Calculated properties

crystal, symmetry, system, method, remark, result
zinc-blende GaP, F-43m, "C migration by the interstitial mechanism, path: the lowest for long-range travel, charge +2", DFT-PBEsol, not checked against measurements, "migration energy 1.27 eV; pressure derivative of the migration barrier, dE_m/dP 4.2 Å^3; dE_m/dε for in-plane biaxial strain, (001) plane (ε > 0 in tension, min. over orientations) -67 meV/%; rate of change of the diffusion barrier with equibiaxial tensile strain in the (001) plane, highest value over orientations 61 meV/%; lower limit over orientations of the slope of hopping barrier versus tensile strain, uniaxial loading along [110] -64 meV/%; highest change in migration barrier per unit tensile strain over all orientations, uniaxial stress along [110] 53 meV/%"
SiH2(NHtBu)2 adsorbed on bare β-Ga2O3(010), -, 0.49 intact molecules per nm², r2SCAN+rVV10, "the surface is metastable, as it has a lower form; at best metastable, as a reacted form is lower in r2SCAN+rVV10; a bond of the surface opens", shortest N(adsorbate)-Ga(surface) bond length 1.94 Å; shortest Si(adsorbate)-O(surface) bond length 1.67 Å; maximum adsorption-induced Si–N bond length change 0.307 Å; maximum adsorption-induced C–N bond length change 0.056 Å; maximum adsorption-induced N–H bond length change 0.017 Å